First-principles data

- C11b-MoSi2 (103)[010] STGB with interstitial B, one segregated atom for every 0.99 nm² of boundary: r2SCAN meta-GGA (remark: not checked against measurements) segregation energy at the most stable site, relative to an interstitial site in bulk MoSi2 (negative = favourable) -0.90 eV
- interstitial B at the metastable form of the coincidence interface of tetragonal MoSi2(110) with O-terminated α-quartz SiO2(0001), areal solute density 1/1.59 nm⁻², commensurate 9:7 surface cells, θ = 19°, ε(SiO2) = 4.4%, 4%: DFT (PBEsol) (remark: not checked against measurements; an idealized interface, with no sites tried inside the SiO2; the partner has distorted; the clean interface may be only metastable) segregation energy at the most stable site, relative to an interstitial site in bulk MoSi2 (negative = favourable) -2.38 eV